We ran PET-MAD-S 1.6 (machine-learned potential) on In2Ga2PSb3 (space group P3m1) and found that its C44 is 21.76 GPa, its Poisson's ratio from the Hill-averaged bulk and shear moduli is 0.272, its hardness (Vickers, empirical estimate) is 4.019 GPa, its longitudinal sound velocity vl (polycrystalline) is 3.971 km/s, its transverse acoustic velocity vT in polycrystalline form is 2.223 km/s and its Debye temperature derived from elastic moduli is 238.4 K. When AgHfMgZn (space group F4̄3m) is calculated with BEEF-vdW, the C44 is 58.20 GPa, the Drude ħω_p (rms average over x, y and z) is 5.024 eV, the direction-averaged ρλ is 12.59 10⁻¹⁶ Ω m², the Poisson's ratio from the Hill-averaged bulk and shear moduli is 0.311, the longitudinal sound velocity vl (polycrystalline) is 4.040 km/s and the transverse acoustic velocity vT in polycrystalline form is 2.116 km/s.